According to PBE0-D3(BJ), the gas-phase reaction SrBr2 → SrBr + Br (remark: not checked against measurements) has a bond dissociation enthalpy, ΔH_298 of 410.5 kJ mol⁻¹ and a reaction entropy ΔSr (298 K, 1 bar) of 111 J/(mol K).

According to r2SCAN-D4//PBE0-D3(BJ), the gas-phase reaction SiH2Et2 → SiH2Et + Et has a bond dissociation enthalpy, ΔH_298 of 325.0 kJ mol⁻¹.

At the r2SCAN-D4//PBE0-D3(BJ) level, the gas-phase reaction Co(CO)2(NO)(PH3) → Co(CO)(NO)(PH3) + CO (remark: this method missed its lab check; the functionals disagree widely; the program warned about an electronic state) shows a bond dissociation enthalpy, ΔH_298 of 201.3 kJ mol⁻¹.

According to PBE0-D3(BJ), the gas-phase reaction GeMe2(OH)2 → GeMe(OH)2 + Me has a bond dissociation enthalpy, ΔH_298 of 326.2 kJ mol⁻¹ and a reaction entropy ΔSr (298 K, 1 bar) of 168 J/(mol K).

According to PBE0-D3(BJ), the gas-phase reaction SeH(NMe2) → SeH + NMe2 (remark: not checked against measurements) has a bond dissociation enthalpy, ΔH_298 of 195.1 kJ mol⁻¹ and a reaction entropy ΔSr (298 K, 1 bar) of 165 J/(mol K).

According to CCSD(T)//PBE0-D3(BJ), the gas-phase reaction PMe2(NHtBu) → PMe2 + NHtBu (remark: not checked against measurements) has a bond dissociation enthalpy, ΔH_298 of 316.3 kJ mol⁻¹.

At the ωB97M-V//PBE0-D3(BJ) level, the gas-phase reaction Mn(hfac)2 → Mn(hfac) + hfac (hfac: hexafluoroacetylacetonato) (remark: not checked against measurements) shows a bond dissociation enthalpy, ΔH_298 of 475.6 kJ mol⁻¹, a ΔG_rxn at 298 K and 1 bar of 411 kJ mol⁻¹, a ΔG_rxn at 500 K and 1 bar of 364 kJ mol⁻¹ and a ΔG_rxn at 700 K and 1 bar of 318 kJ mol⁻¹.

According to PBE0-D3(BJ), the gas-phase reaction BiH2Et → BiH2 + Et (remark: not checked against measurements) has a bond dissociation enthalpy, ΔH_298 of 186.6 kJ mol⁻¹ and a reaction entropy ΔSr (298 K, 1 bar) of 174 J/(mol K).

According to ωB97M(2)//PBE0-D3(BJ), the gas-phase reaction SiH3(OtBu) → SiH2(OtBu) + H has a bond dissociation enthalpy, ΔH_298 of 387.5 kJ mol⁻¹.

At the r2SCAN-D4//PBE0-D3(BJ) level, the gas-phase reaction ZrF2(OH)2 → ZrF(OH)2 + F (remark: not checked against measurements) shows a bond dissociation enthalpy, ΔH_298 of 646.7 kJ mol⁻¹.

At the r2SCAN-D4//PBE0-D3(BJ) level, the gas-phase reaction WF5(NEtMe) → WF5 + NEtMe (remark: not checked against measurements) shows a bond dissociation enthalpy, ΔH_298 of 314.4 kJ mol⁻¹.

At the ωB97M-V//PBE0-D3(BJ) level, the gas-phase reaction AlFCl2 → AlFCl + Cl (remark: not checked against measurements) shows a bond dissociation enthalpy, ΔH_298 of 490.0 kJ mol⁻¹, a ΔG_rxn at 298 K and 1 bar of 449 kJ mol⁻¹, a ΔG_rxn at 500 K and 1 bar of 421 kJ mol⁻¹ and a ΔG_rxn at 700 K and 1 bar of 393 kJ mol⁻¹.

According to ωB97M-V//PBE0-D3(BJ), the gas-phase reaction VBr2 → VBr + Br (remark: unsure, as CCSD(T) disagrees) has a bond dissociation enthalpy, ΔH_298 of 382.5 kJ mol⁻¹, a ΔG_rxn at 298 K and 1 bar of 344 kJ mol⁻¹, a ΔG_rxn at 500 K and 1 bar of 317 kJ mol⁻¹ and a ΔG_rxn at 700 K and 1 bar of 289 kJ mol⁻¹.

According to ωB97M(2)//PBE0-D3(BJ), the gas-phase reaction NbO(NMe2)3 → NbO(NMe2)2 + NMe2 (remark: not checked against measurements) has a bond dissociation enthalpy, ΔH_298 of 353.2 kJ mol⁻¹.

According to ωB97M-V//PBE0-D3(BJ), the gas-phase reaction TiF2(OH)2 → TiF2(OH) + OH (remark: not checked against measurements) has a bond dissociation enthalpy, ΔH_298 of 428.5 kJ mol⁻¹, a ΔG_rxn at 298 K and 1 bar of 384 kJ mol⁻¹, a ΔG_rxn at 500 K and 1 bar of 355 kJ mol⁻¹ and a ΔG_rxn at 700 K and 1 bar of 326 kJ mol⁻¹.

At the r2SCAN-D4//PBE0-D3(BJ) level, the gas-phase reaction SnPh4 → SnPh3 + Ph (remark: not checked against measurements) shows a bond dissociation enthalpy, ΔH_298 of 297.6 kJ mol⁻¹.

According to ωB97M(2)//PBE0-D3(BJ), the gas-phase reaction Sn(CH2Ph)Cl3 → SnCl3 + CH2Ph has a bond dissociation enthalpy, ΔH_298 of 244.2 kJ mol⁻¹.

According to ωB97M-V//PBE0-D3(BJ), the gas-phase reaction AsF → As + F has a bond dissociation enthalpy, ΔH_298 of 411.3 kJ mol⁻¹, a ΔG_rxn at 298 K and 1 bar of 383 kJ mol⁻¹, a ΔG_rxn at 500 K and 1 bar of 363 kJ mol⁻¹ and a ΔG_rxn at 700 K and 1 bar of 342 kJ mol⁻¹.

According to r2SCAN-D4//PBE0-D3(BJ), the gas-phase reaction InH2(iPr) → InH2 + iPr (remark: not checked against measurements) has a bond dissociation enthalpy, ΔH_298 of 197.0 kJ mol⁻¹.

According to ωB97M-V//PBE0-D3(BJ), the gas-phase reaction PdI2 → PdI + I (remark: not checked against measurements; unsure, as CCSD(T) disagrees) has a bond dissociation enthalpy, ΔH_298 of 138.5 kJ mol⁻¹, a ΔG_rxn at 298 K and 1 bar of 104 kJ mol⁻¹, a ΔG_rxn at 500 K and 1 bar of 79 kJ mol⁻¹ and a ΔG_rxn at 700 K and 1 bar of 55 kJ mol⁻¹.

At the PBE0-D3(BJ) level, the gas-phase reaction GaMe2(NH2) → GaMe(NH2) + Me (remark: not checked against measurements) shows a bond dissociation enthalpy, ΔH_298 of 312.4 kJ mol⁻¹ and a reaction entropy ΔSr (298 K, 1 bar) of 159 J/(mol K).

At the PBE0-D3(BJ) level, the gas-phase reaction WOI4 → WOI3 + I shows a bond dissociation enthalpy, ΔH_298 of 123.7 kJ mol⁻¹ and a reaction entropy ΔSr (298 K, 1 bar) of 156 J/(mol K).

According to r2SCAN-D4//PBE0-D3(BJ), the gas-phase reaction CuBr2 → CuBr + Br has a bond dissociation enthalpy, ΔH_298 of 266.0 kJ mol⁻¹.

At the ωB97M(2)//PBE0-D3(BJ) level, the gas-phase reaction Hf(nBu)Cl3 → HfCl3 + nBu (remark: not checked against measurements) shows a bond dissociation enthalpy, ΔH_298 of 312.0 kJ mol⁻¹.

According to r2SCAN-D4//PBE0-D3(BJ), the gas-phase reaction Zr(NiPr2)4 → Zr(NiPr2)3 + NiPr2 (remark: not checked against measurements; the functionals disagree widely) has a bond dissociation enthalpy, ΔH_298 of 296.8 kJ mol⁻¹.

At the CCSD(T)//PBE0-D3(BJ) level, the gas-phase reaction B(SiH3)3 → B(SiH3)2 + SiH3 (remark: not checked against measurements) shows a bond dissociation enthalpy, ΔH_298 of 337.2 kJ mol⁻¹.

At the r2SCAN-D4//PBE0-D3(BJ) level, the gas-phase reaction GeCl3(OSiH3) → GeCl3 + OSiH3 (remark: not checked against measurements) shows a bond dissociation enthalpy, ΔH_298 of 392.6 kJ mol⁻¹.

According to PBE0-D3(BJ), the gas-phase reaction ZnClI → ZnI + Cl has a bond dissociation enthalpy, ΔH_298 of 414.3 kJ mol⁻¹ and a reaction entropy ΔSr (298 K, 1 bar) of 132 J/(mol K).

At the ωB97M(2)//PBE0-D3(BJ) level, the gas-phase reaction Zn(acac)2(NCMe) → Zn(acac)2 + MeCN (NCMe: acetonitrile, acac: acetylacetonato) (remark: not checked against measurements; a ligand is only loosely held) shows a bond dissociation enthalpy, ΔH_298 of 21.3 kJ mol⁻¹.

At the PBE0-D3(BJ) level, the gas-phase reaction Fe(CO)4(N2) → Fe(CO)3(N2) + CO (remark: this method missed its lab check; a ground state's spin is unsure) shows a bond dissociation enthalpy, ΔH_298 of 124.5 kJ mol⁻¹ and a reaction entropy ΔSr (298 K, 1 bar) of 190 J/(mol K).

At the r2SCAN-D4//PBE0-D3(BJ) level, the gas-phase reaction HfCp2(NMe2)2 → HfCp2(NMe2) + NMe2 (remark: not checked against measurements) shows a bond dissociation enthalpy, ΔH_298 of 285.9 kJ mol⁻¹.

At the ωB97M-V//PBE0-D3(BJ) level, the gas-phase reaction GaBr3(PMe3) → GaBr3 + PMe3 (remark: this method missed its lab check) shows a bond dissociation enthalpy, ΔH_298 of 141.3 kJ mol⁻¹, a ΔG_rxn at 298 K and 1 bar of 93 kJ mol⁻¹, a ΔG_rxn at 500 K and 1 bar of 58 kJ mol⁻¹ and a ΔG_rxn at 700 K and 1 bar of 22 kJ mol⁻¹.